crystal; space group; system; functional; remark; result
TiMoHfO9; P4mm; -; HISS; doubtful: the cell isn't fully relaxed; "electronic density of states near the Fermi level (within about 0.4 eV) 0.162 states/eV per atom; spin polarization P close to the Fermi level -98.55 %; largest atomic spin magnetic moment 1.529 μ_B"
Co2NiPd2Al5; P-1; -; r²SCAN; -; electronic density of states near the Fermi level (within about 0.4 eV) 0.524 states/eV per atom
CoNi7Si2Ge2; Pm; at 15 GPa; TM; -; electronic density of states near the Fermi level (within about 0.4 eV) 0.440 states/eV per atom
ordered Si3.5Ge0.5C3; R3m; -; r²SCAN+rVV10; -; electronic density of states near the Fermi level (within about 0.4 eV) 0.121 states/eV per atom
TiAlN2; Cm; -; HSE; -; electronic density of states near the Fermi level (within about 0.4 eV) 0.185 states/eV per atom
MgLu2B6; P6/mmm; P6/mmm order with 67% unlike pairs; r²SCAN; -; electronic density of states near the Fermi level (within about 0.4 eV) 0.226 states/eV per atom
LaZnAlGaGe; P4mm; -; v2-sregTM; -; electronic density of states near the Fermi level (within about 0.4 eV) 0.438 states/eV per atom
RuRh2In3; I4/mmm; +2.25% biaxial strain in the (001) plane, other dimensions held; GGA-PBEsol; -; "electronic density of states near the Fermi level (within about 0.4 eV) 0.376 states/eV per atom; elastic strain energy 18.50 meV per atom; direction-averaged in-plane stress σ_ip (positive for tension) 7.923 GPa"
Fe3SiTe2; P63/mmc; -; r²SCAN+rVV10; -; "electronic density of states near the Fermi level (within about 0.4 eV) 0.451 states/eV per atom; spin polarization P close to the Fermi level 3.03 %; Hill-averaged shear modulus G_H 23.76 GPa; E_Hill 62.26 GPa; elastic stiffness coefficient c11 159.8 GPa; elastic stiffness coefficient c12 96.72 GPa"
FeRh2Ge; I4/mmm; spins up-up-down; MGGAC; -; "electronic density of states near the Fermi level (within about 0.4 eV) 0.467 states/eV per atom; spin polarization P close to the Fermi level -9.61 %; largest atomic spin magnetic moment 3.344 μ_B"
CaAg2Se4; I41/a; at 1 GPa; MS2; -; electronic density of states near the Fermi level (within about 0.4 eV) 0.221 states/eV per atom
Nb3W6Ta2Mo; Immm; at 3 GPa; r²SCAN+SOC; -; electronic density of states near the Fermi level (within about 0.4 eV) 0.556 states/eV per atom
Ag3CoCu6Al2; Cm; on the lattice of Ru3CoCu6Al2; HSE03; -; "electronic density of states near the Fermi level (within about 0.4 eV) 0.257 states/eV per atom; spin polarization P close to the Fermi level -5.50 %; largest atomic spin magnetic moment 1.988 μ_B"
VNi2Si3; Fmmm; -; v2-sregTM; -; "electronic density of states near the Fermi level (within about 0.4 eV) 0.440 states/eV per atom; spin polarization P close to the Fermi level 1.88 %; largest atomic spin magnetic moment 0.665 μ_B"
Ca3Sc2O7; I4/mmm; -; LAK; doubtful: the average over energy may be far from the value at the Fermi level itself, and can even change the other way; electronic density of states near the Fermi level (within about 0.4 eV) 0.846 states/eV per atom
ordered Ba0.5Sr0.5Co2P4; P4/mmm; +1% biaxial strain in the (001) plane; GGA-PBEsol; -; "electronic density of states near the Fermi level (within about 0.4 eV) 0.566 states/eV per atom; direction-averaged in-plane stress σ_ip (positive for tension) 2.182 GPa"
Ni8AgAu3; P-6m2; -; optPBE-vdW; -; "electronic density of states near the Fermi level (within about 0.4 eV) 1.794 states/eV per atom; spin polarization P close to the Fermi level -47.61 %; largest atomic spin magnetic moment 0.453 μ_B"
ordered Mg2Ir2GaSi0.5Ge0.5; I4mm; -; r²SCAN+SOC; -; electronic density of states near the Fermi level (within about 0.4 eV) 0.258 states/eV per atom
ordered Al4.5In1.5N; P-3m1; on the lattice of Sc9In3N2; HSE; -; electronic density of states near the Fermi level (within about 0.4 eV) 0.319 states/eV per atom
TaW3S4Se4; Imm2; -; r²SCAN+D3(BJ); -; electronic density of states near the Fermi level (within about 0.4 eV) 0.264 states/eV per atom
In4B2P5Sb; P3m1; on the lattice of Ga4B2P5Sb; r²SCAN; doubtful; electronic density of states near the Fermi level (within about 0.4 eV) 0.121 states/eV per atom
ordered Ba0.5Sr1.5ScO3; C2; on the lattice of BaSr3La2O6; r²SCAN; -; electronic density of states near the Fermi level (within about 0.4 eV) 0.307 states/eV per atom
FeWP2; P-6m2; -; HSE03; doubtful: the average over energy may be far from the value at the Fermi level itself, and can even change the other way; electronic density of states near the Fermi level (within about 0.4 eV) 0.416 states/eV per atom
ordered ReSnS3.5Se0.5; P3m1; -; r²SCAN; -; "electronic density of states near the Fermi level (within about 0.4 eV) 0.276 states/eV per atom; spin polarization P close to the Fermi level -4.39 %; largest atomic spin magnetic moment 2.050 μ_B"
PdCoSi4; R-3m; -; r²SCAN; -; electronic density of states near the Fermi level (within about 0.4 eV) 0.213 states/eV per atom
TaNb2MoC4; P1; Cm order; r²SCAN; doubtful: the cells may differ in a second way, such as a distortion that only some of them made, so their differences needn't come from the stated change; "electronic density of states near the Fermi level (within about 0.4 eV) 0.292 states/eV per atom; total energy with respect to the C2/m-ordered phase -2.828 meV per atom"
ordered CaNbSn0.5Ge0.5; Cmcm; +0.5% uniaxial strain along [010]; r²SCAN; -; "electronic density of states near the Fermi level (within about 0.4 eV) 0.607 states/eV per atom; elastic strain energy 0.150 meV per atom; uniaxial stress (tension positive) 0.410 GPa"
CaCu2O3; Pmmn; +0.5% biaxial strain in the (001) plane; GGA-PBEsol; -; "electronic density of states near the Fermi level (within about 0.4 eV) 0.284 states/eV per atom; elastic strain energy 0.368 meV per atom; direction-averaged in-plane stress σ_ip (positive for tension) 0.899 GPa"
WTa3Co7Cu; P3m1; -; GGA-PBEsol; -; "electronic density of states near the Fermi level (within about 0.4 eV) 1.377 states/eV per atom; spin polarization P close to the Fermi level -9.62 %; largest atomic spin magnetic moment 0.747 μ_B"
Zr4HfAlN6; C2/m; +1% biaxial strain in the (001) plane; GGA-PBEsol; -; "electronic density of states near the Fermi level (within about 0.4 eV) 0.280 states/eV per atom; elastic strain energy 2.798 meV per atom; direction-averaged in-plane stress σ_ip (positive for tension) 3.606 GPa"
VCrGaC; P-3m1; -; r²SCAN; -; "electronic density of states near the Fermi level (within about 0.4 eV) 0.642 states/eV per atom; total energy with respect to the P63mc-ordered phase -5.049 meV per atom"
Ni4V2Ge5; Ibam; +1% uniaxial strain along [100]; GGA-PBEsol; -; "electronic density of states near the Fermi level (within about 0.4 eV) 0.701 states/eV per atom; elastic strain energy 0.828 meV per atom; uniaxial stress (tension positive) 1.970 GPa"